According to ωB97M-V//r2SCAN+rVV10, EtOH adsorbed on amorphous SiO2 with 2.1 OSiMe3 and 2.1 OH per nm² (coverage 0.69 per nm², intact) (remark: not checked against measurements; distant slab atoms move, so it may depend on the cell's size; one small patch, and a learned potential made the glass; the surface is metastable, as it has a lower form) has an adsorption energy (negative if bound) of -0.83 eV.